PBEsol on r2SCAN+rVV10 geometries gives In substituting for Ti at the head-to-tail 90° (101) domain wall in tetragonal PbTiO3 (charge -1, defect at (0.5, 0.5, 0.5) of the non-polar parent's cell, one defect per 89 Å² of wall) (remark: not checked against measurements; the periodic cell distorts the wall's potential step; uncorrected for its images' field, which can attract the wall) a binding energy to the wall (positive if they attract) of 0.103 eV and a size of its energy difference between the two domains of 0.000 eV.
HSE06 ΔSCF on r2SCAN+rVV10 geometries gives a surface Zn atom (bonded to 3 O, and to Cl of the adsorbate; 1.7 Å below the adsorbate-free surface's top heavy atom) beside reacted SiH2Cl2 (split into ClH2Si (on O and Zn) and Cl (on Ga)) on bare amorphous InGaZnO4 substrate (coverage 0.86 per nm²) (remark: its lab check passed, but had no case like this; one small patch, and a learned potential made the glass; other products may be lower) a core-level Zn 2p3/2 binding-energy shift (relative to the substrate's own line) of 0.52 eV.
PBEsol on HSE06 geometries gives the N_O–Va_Zn center in wurtzite ZnO (charge -2, spin 1/2, about Cs symmetry, nucleus: O with 4 Zn at 1.95 to 2.03 Å, 3.06 Å from the atom with the most spin, mean of 2 alike) an isotropic ¹⁷O hyperfine coupling a of -13.4 MHz, an axial ¹⁷O hyperfine coupling b (A∥ = a + 2b) of -4.27 MHz, a quadrupole coupling eQVzz/h of ¹⁷O of 0.45 MHz and a net spin on the atom (in its Voronoi cell) of 0.026 electrons.
r2SCAN+rVV10 predicts that the band of the Si-O stretch of O bonded to Hf and Si (mixed with the Hf-O stretch of O bonded to Hf and Si; one mode per cell) at the reacting site after the step Hf-O-H* + ZrCl4 → Hf-O-ZrCl3* + HCl (earlier: HfCl4 binds at O-H and loses Cl as HCl, then H2O replaces the grafted group's Cl with OH, releasing HCl (three times)) on OH-terminated α-cristobalite SiO2(101) with 4.9 single Si-OH groups per nm² (1.6 nm² cell) (remark: such values missed their lab check in r2SCAN+rVV10; the product may have lower forms) has a harmonic wavenumber of 1030 cm-1 and a harmonic wavenumber with D in place of H of 1033 cm-1.